## MoOCl(a) → MoCl(a) + O(a) on the Mo(321) facet
optB88-vdW//rev-vdW-DF2 results
remark: the same calculation in rev-vdW-DF2 missed its lab check
forward activation barrier from the adsorbed reactant: 0.62 eV

## reaction Ru(C6H6)(chd)* → Ru(cyclo[CH2CHCHCHCHCH])(C6H6)* + H* on Ru(0001) precovered with 7.5 NH per nm², 1.59 nm² cell, chd: 1,3-cyclohexadiene
rev-vdW-DF2 results
remark: this method missed its lab check on clean surfaces' barriers
forward activation barrier from the adsorbed reactant: 0.88 eV